Calculations on Sc4GeBiSe2 (P2/m) with r2SCAN yield a 3d orbital population per Sc atom (occupied states) of 1.8, an occupied Sc 3d band center relative to the Fermi level of -2.76 eV, a 4s orbital population per Ge atom (occupied states) of 1.5, an occupied Ge 4s band center relative to the Fermi level of -8.64 eV, a 4p orbital population per Ge atom (occupied states) of 3.4 and an occupied Ge 4p band center relative to the Fermi level of -2.14 eV. With r2SCAN, we obtain for Sc5As2S (Pnma) a 3d orbital population per Sc atom (occupied states) of 2.0, an occupied Sc 3d band center relative to the Fermi level of -1.99 eV, a 4s orbital population per As atom (occupied states) of 1.6, an occupied As 4s band center relative to the Fermi level of -11.72 eV, a 4p orbital population per As atom (occupied states) of 4.1 and an occupied As 4p band center relative to the Fermi level of -3.69 eV. Calculations on Cs3Tl2Br9 (P-3m1) with r2SCAN+rVV10 yield a 5p orbital population per Cs atom (occupied states) of 6.0, a cesium 5p band centre (filled states only, valence band top at zero) of -6.44 eV, a 6s orbital population per Tl atom (occupied states) of 1.2, a thallium 6s band centre (filled states only, valence band top at zero) of -5.62 eV, a 6p orbital population per Tl atom (occupied states) of 1.4 and a 4p orbital population per Br atom (occupied states) of 5.4. With r2SCAN, we obtain for La3Ag2In9 (Immm) a 5d orbital population per La atom (occupied states) of 2.2, an occupied La 5d band center relative to the Fermi level of -2.01 eV, a 4f orbital population per La atom (occupied states) of 0.1, an occupied La 4f band center relative to the Fermi level of -1.46 eV, a 4d orbital population per Ag atom (occupied states) of 9.7 and an occupied Ag 4d band center relative to the Fermi level of -5.27 eV. Calculations on Rb2HgI2F2 (I4/mmm) with r2SCAN+rVV10 yield a 4p orbital population per Rb atom (occupied states) of 6.0, a rubidium 4p band centre (filled states only, valence band top at zero) of -9.24 eV, a 5d orbital population per Hg atom (occupied states) of 10, a mercury 5d band centre (filled states only, valence band top at zero) of -5.22 eV, a 5p orbital population per I atom (occupied states) of 5.5 and an iodine 5p band centre (filled states only, valence band top at zero) of -0.90 eV. Calculations on C13H21BrMgO (P-1) with r2SCAN+rVV10 yield a 1s orbital population per H atom (occupied states) of 0.7, a hydrogen 1s band centre (filled states only, valence band top at zero) of -5.26 eV, a 2p orbital population per C atom (occupied states) of 3.1, a carbon 2p band centre (filled states only, valence band top at zero) of -4.55 eV, a 2p orbital population per O atom (occupied states) of 4.6 and an oxygen 2p band centre (filled states only, valence band top at zero) of -5.12 eV. Calculations on titanium trisulphide (TiS3) (Cmcm) with r2SCAN+rVV10 yield a 3d orbital population per Ti atom (occupied states) of 2.7, a titanium 3d band centre (filled states only, valence band top at zero) of -2.76 eV, a 3p orbital population per S atom (occupied states) of 4.4 and a sulfur 3p band centre (filled states only, valence band top at zero) of -3.53 eV. Calculations on PdCuZn6 (C2/m) with r2SCAN yield a 4d orbital population per Pd atom (occupied states) of 9.6, an occupied Pd 4d band center relative to the Fermi level of -3.35 eV, a 3d orbital population per Cu atom (occupied states) of 9.8, an occupied Cu 3d band center relative to the Fermi level of -3.30 eV, a 3d orbital population per Zn atom (occupied states) of 10 and an occupied Zn 3d band center relative to the Fermi level of -7.74 eV. Calculations on Hf2CoB2 (P4/mbm) with r2SCAN yield a 5d orbital population per Hf atom (occupied states) of 3.0, an occupied Hf 5d band center relative to the Fermi level of -2.77 eV, a 3d orbital population per Co atom (occupied states) of 7.7, an occupied Co 3d band center relative to the Fermi level of -2.31 eV, a 2p orbital population per B atom (occupied states) of 2.6 and an occupied B 2p band center relative to the Fermi level of -3.13 eV. Calculations on Cs3WCl8 (Cmc21) with r2SCAN+U+rVV10 yield a 5p orbital population per Cs atom (occupied states) of 6.0, a cesium 5p band centre (filled states only, valence band top at zero) of -6.72 eV, a 5d orbital population per W atom (occupied states) of 4.1, a 3p orbital population per Cl atom (occupied states) of 5.5 and a chlorine 3p band centre (filled states only, valence band top at zero) of -2.37 eV. With r2SCAN+U, we obtain for Ba2LaFe2O7 (I4/mmm) a 5p orbital population per Ba atom (occupied states) of 5.9, an occupied Ba 5p band center relative to the Fermi level of -11.63 eV, a 5d orbital population per La atom (occupied states) of 1.1, an occupied La 5d band center relative to the Fermi level of -3.50 eV, a 4f orbital population per La atom (occupied states) of 0.2 and an occupied La 4f band center relative to the Fermi level of -2.56 eV. With r2SCAN+U, we obtain for RbNpTiO5 (C2/c) a 3d orbital population per Ti atom (occupied states) of 2.0, a titanium 3d band centre (filled states only, valence band top at zero) of -3.25 eV, a 2p orbital population per O atom (occupied states) of 4.8 and an oxygen 2p band centre (filled states only, valence band top at zero) of -2.78 eV. With r2SCAN+rVV10, we obtain for TlSbCl6 (C2/c) a 6s orbital population per Tl atom (occupied states) of 2.0, a thallium 6s band centre (filled states only, valence band top at zero) of -2.42 eV, a 6p orbital population per Tl atom (occupied states) of 0.7, a 5s orbital population per Sb atom (occupied states) of 1.3, an antimony 5s band centre (filled states only, valence band top at zero) of -10.04 eV and a 5p orbital population per Sb atom (occupied states) of 2.2. With r2SCAN, we obtain for Mg6Co16Si7 (Fm-3m) a 3d orbital population per Co atom (occupied states) of 8.0, an occupied Co 3d band center relative to the Fermi level of -1.93 eV, a 3p orbital population per Si atom (occupied states) of 3.4 and an occupied Si 3p band center relative to the Fermi level of -4.30 eV. Calculations on Pb3Zn3V2PoO14 (P321) with r2SCAN yield a 3d orbital population per V atom (occupied states) of 3.0, a vanadium 3d band centre (filled states only, valence band top at zero) of -3.11 eV, a 6p orbital population per Po atom (occupied states) of 1.3, a polonium 6p band centre (filled states only, valence band top at zero) of -4.71 eV, a 2p orbital population per O atom (occupied states) of 5.0 and an oxygen 2p band centre (filled states only, valence band top at zero) of -2.22 eV. With r2SCAN+U, we obtain for Li2BaNpF8 (C2) a 2p orbital population per F atom (occupied states) of 5.6 and a fluorine 2p band centre (filled states only, valence band top at zero) of -3.20 eV. With r2SCAN, we obtain for In2SiF6 (P-3m1) a 2p orbital population per F atom (occupied states) of 5.6 and a fluorine 2p band centre (filled states only, valence band top at zero) of -4.16 eV. Calculations on Ba3YFe2O8 (P-3m1) with r2SCAN+U yield a 2p orbital population per O atom (occupied states) of 5.2 and an occupied O 2p band center relative to the Fermi level of -2.22 eV. With r2SCAN+U, we obtain for K2UI2Br4 (C2/m) a 3p orbital population per K atom (occupied states) of 6.0, a potassium 3p band centre (filled states only, valence band top at zero) of -12.98 eV, a 6d orbital population per U atom (occupied states) of 2.3, a 5f orbital population per U atom (occupied states) of 2.8, a uranium 5f band centre (filled states only, valence band top at zero) of -0.68 eV and a 5p orbital population per I atom (occupied states) of 5.4. Calculations on SrCaCu2Sb2 (P-3m1) with r2SCAN yield a 3d orbital population per Cu atom (occupied states) of 9.8, an occupied Cu 3d band center relative to the Fermi level of -3.49 eV, a 5s orbital population per Sb atom (occupied states) of 1.7, an occupied Sb 5s band center relative to the Fermi level of -10.21 eV, a 5p orbital population per Sb atom (occupied states) of 4.7 and an occupied Sb 5p band center relative to the Fermi level of -3.20 eV. Calculations on K2NaGaBr4 (P2/m) with r2SCAN+rVV10 yield a 3p orbital population per K atom (occupied states) of 6.0, a potassium 3p band centre (filled states only, valence band top at zero) of -12.77 eV, a 4s orbital population per Ga atom (occupied states) of 1.9, a gallium 4s band centre (filled states only, valence band top at zero) of -2.78 eV, a 4p orbital population per Ga atom (occupied states) of 0.9 and a 4p orbital population per Br atom (occupied states) of 5.6. Calculations on Sc4Ga3Sn (Pmm2) with r2SCAN yield a 5s orbital population per Sn atom (occupied states) of 1.3, an occupied Sn 5s band center relative to the Fermi level of -7.86 eV, a 5p orbital population per Sn atom (occupied states) of 3.1 and an occupied Sn 5p band center relative to the Fermi level of -2.73 eV. Calculations on Tl2Cu2NpS4 (C2/m) with r2SCAN yield a 6s orbital population per Tl atom (occupied states) of 1.9, a thallium 6s band centre (filled states only, valence band top at zero) of -5.12 eV, a 6p orbital population per Tl atom (occupied states) of 0.9, a 3d orbital population per Cu atom (occupied states) of 9.7, a copper 3d band centre (filled states only, valence band top at zero) of -2.29 eV and a 6d orbital population per Np atom (occupied states) of 2.4. Calculations on Sc3Mg3PdAu2 (P-62m) with r2SCAN yield a 3d orbital population per Sc atom (occupied states) of 1.9, an occupied Sc 3d band center relative to the Fermi level of -1.74 eV, a 4d orbital population per Pd atom (occupied states) of 9.6, an occupied Pd 4d band center relative to the Fermi level of -3.52 eV, a 5d orbital population per Au atom (occupied states) of 9.6 and an occupied Au 5d band center relative to the Fermi level of -5.29 eV.